Simulation summary

tetragonal ZrAgGa2 (P4/mmm), at 4.5 GPa; PBEsol; lowest optical phonon at the zone centre (negative if imaginary) 102.8 cm⁻¹
beta-Ti3Au; HSE06; lowest optical phonon at the zone centre (negative if imaginary) 109.8 cm⁻¹
cubic Cu3Si (Pm-3m), on the lattice of Cu3Ge; PET-MAD-S 1.6 (machine-learned potential); lowest optical phonon at the zone centre (negative if imaginary) 131.1 cm⁻¹
cubic Sr2AuAs (Fm-3m), on the lattice of Ca2AuAs; PBEsol; lowest optical phonon at the zone centre (negative if imaginary) 86.97 cm⁻¹
alpha-ThSi2-type LaGe2; HSE06; lowest optical phonon at the zone centre (negative if imaginary) 64.30 cm⁻¹
trigonal Hg6SeTe5 (P3m1); r2SCAN; lowest optical phonon at the zone centre (negative if imaginary) 14.58 cm⁻¹
monoclinic Ga4Te3Se (Pm); rVV10; lowest optical phonon at the zone centre (negative if imaginary) 45.44 cm⁻¹
orthorhombic KBiTi2O6 (Pmm2); PBEsol; lowest optical phonon at the zone centre (negative if imaginary) 80.99 cm⁻¹; mean lattice thermal conductivity at 300 K 3.981 W/(m K); mean lattice thermal conductivity at 300 K with a single isotope of each element 3.988 W/(m K)